Computed values

When SrCaTi2O6 in #63 (under biaxial strain of +2% in the (001) plane) is calculated with DFT (PBE) (remark: doubtful), the mh* (harmonic average over directions) is 1.864 mₑ.
When L10 CoPt in P4/mmm is calculated with EAM (force field), the modulus of rigidity (Hill average) is 66.72 GPa, the Young's modulus (Voigt–Reuss–Hill average) is 182.9 GPa, the elastic stiffness coefficient c11 is 346.4 GPa, the elastic stiffness coefficient c12 is 165.9 GPa, the elastic stiffness coefficient c13 is 212.0 GPa and the elastic stiffness coefficient c33 is 261.9 GPa. Experimentally, CoPt (phase not stated) has a Young's modulus of 196.13 GPa (tempered after quenching, partly ordered).
When Ru5Pt3Ni2 in #10 is calculated with MACE-MPA-0 (machine-learned potential), the B0 is 279 GPa.
We ran vdW-DF-cx on half-Heusler LiMgBi in F-43m and found that its modulus of rigidity (Hill average) is 21.78 GPa, its Young's modulus (Voigt–Reuss–Hill average) is 53.07 GPa, its elastic stiffness coefficient c11 is 55.52 GPa, its elastic stiffness coefficient c12 is 19.33 GPa and its elastic stiffness coefficient c44 is 24.65 GPa.